Simulation summary

[HSE06 ΔSCF on r2SCAN+rVV10 geometries] SiO₂(101) (α-cristobalite, single SiOH: 4.9 nm⁻²), surface O atom (bonded to Si, and to Ta of the adsorbate; 0.3 Å below the adsorbate-free surface's top heavy atom) beside the adsorbed product of the step O-TaCl4* + NH3 → O-TaCl3(NH2)* + HCl (earlier: TaCl5 binds at O-H and loses Cl as HCl), surface coverage 0.61 nm⁻² (remark: its lab check passed, but had no case like this; the product may have lower forms): binding energy Eb of the oxygen 1s level with respect to the vacuum level of the surface without adsorbates (calibrated to one measured line) = 537.47 eV, O 1s binding energy shift relative to the substrate peak = -0.48 eV
[HSE06 ΔSCF on r2SCAN+rVV10 geometries] hydroxylated m-HfO₂(1̄11) termination (per nm²: 2.3 terminal OH, 2.3 μ-OH, 2.3 H₂O), surface O atom (bonded to 3 Hf, and to Mo of the adsorbate; 1.4 Å below the adsorbate-free surface's top heavy atom) beside intact adsorbed MoF6, surface coverage 0.76 nm⁻² (remark: its lab check passed, but had no case like this; a bond of the surface opens): binding energy Eb of the oxygen 1s level with respect to the vacuum level of the surface without adsorbates (calibrated to one measured line) = 536.08 eV, O 1s binding energy shift relative to the substrate peak = 1.35 eV